{"formula": "InAl2BP4", "sg": "Cm, No. 8", "case": "neutral P vacancy (V_{P}) (site 3 of 4), 32-atom cell", "xc": "r2SCAN", "remark": "doubtful", "net spin moment of the cell [μB]": 1.002}
{"formula": "NaH4O2I", "sg": "P-1, No. 2", "case": "Se incorporated on the I sublattice (Se_{I}), 1 in 6", "xc": "PBEsol+D3", "net spin moment of the cell [μB]": 1, "largest spin moment on one atom [μB]": 0.604}
{"formula": "thortveitite-type indium disilicate", "case": "B incorporated on the Si sublattice (B_{Si}), 1 in 8", "xc": "MGGAC", "net spin moment of the cell [μB]": 1.01, "largest spin moment on one atom [μB]": 0.655}
{"formula": "Cd3ZnS4", "sg": "Amm2, No. 38", "case": "neutral Cd vacancy (V_{Cd}) (site 1 of 2), 32-atom cell", "xc": "DD-RSH-CAM", "net spin moment of the cell [μB]": 2, "largest spin moment on one atom [μB]": 0.359}
{"formula": "Rb2Na3Br5", "sg": "C2/m, No. 12", "case": "neutral Br vacancy (V_{Br}) (next to 4 Na), 30-atom cell", "xc": "r2SCAN", "net spin moment of the cell [μB]": 1, "largest spin moment on one atom [μB]": 0.055}
{"formula": "B1 lead telluride", "case": "Rh incorporated on the Pb sublattice (Rh_{Pb}), 1 in 16", "xc": "PBEsol", "remark": "doubtful", "net spin moment of the cell [μB]": 0.248, "largest spin moment on one atom [μB]": 0.081}
{"formula": "ilmenite-type ZnSiO3", "sg": "R-3", "case": "Ag substituting for Zn, 1 in 8", "xc": "PBEsol", "net spin moment of the cell [μB]": 1, "largest spin moment on one atom [μB]": 0.434}
{"formula": "BaCoSO", "sg": "P21/m, No. 11", "case": "Cl incorporated on the S sublattice (Cl_{S}), 1 in 8", "xc": "r2SCAN+rVV10", "net spin moment of the cell [μB]": 1, "largest spin moment on one atom [μB]": 2.265}
{"formula": "hexagonal gallium(II) sulfide", "case": "Re incorporated on the Ga sublattice (Re_{Ga}), 1 in 16", "xc": "r2SCAN+D3(BJ)", "remark": "doubtful: the moment doesn't fit the electron count, so bands are partly filled on this k-mesh", "net spin moment of the cell [μB]": 1.125, "largest spin moment on one atom [μB]": 0.817}
{"formula": "tetragonal SrTiO3", "sg": "I4/mcm", "case": "Co substituting for Ti, 1 in 8", "xc": "PBEsol", "net spin moment of the cell [μB]": 1, "largest spin moment on one atom [μB]": 0.714}
{"formula": "MgNi2AsO6", "sg": "R3, No. 146", "case": "Co incorporated on the Ni sublattice (Co_{Ni}) (site 2 of 2), 1 in 8", "xc": "HSE06", "net spin moment of the cell [μB]": 11, "largest spin moment on one atom [μB]": 1.700}
{"formula": "In3AlP2As2", "sg": "P3m1, No. 156", "case": "neutral As vacancy (V_{As}) (next to 4 In), 32-atom cell", "xc": "sX-LDA", "remark": "doubtful", "net spin moment of the cell [μB]": 0.500, "largest spin moment on one atom [μB]": 0.072}